Calculated properties

According to DFT-HSE06, the WIr$_2$Al$_8$(0 0 1) surface [Immm, #71] (film thickness 5.5 Å) has a computed energy gap of 0.0 eV.
According to r²SCAN+D3(BJ), a neutral Xe interstitial in VS2N3Br2 [P-1] (32-atom cell) has a max. displacement of host atoms of 0.803 Å.
According to DFT-r2SCAN, the point defect $\mathrm{Ge_{Si}}$ (9-fold site) in Zr$_5$Si$_3$ [Fmmm, #69] (on 1 of 12 sublattice sites) has a mean density of states in a window of roughly ±0.4 eV centred on E$_F$ of 0.889 states/eV per atom.
At the DFT-r2SCAN level, the point defect $\mathrm{Sr_{Ba}}$ in Ba$_3$Nb$_4$O$_{12}$ [Im$\bar{3}$m, #229] (on 1 of 6 sublattice sites) (remark: doubtful) shows a mean density of states in a window of roughly ±0.4 eV centred on E$_F$ of 0.177 states/eV per atom.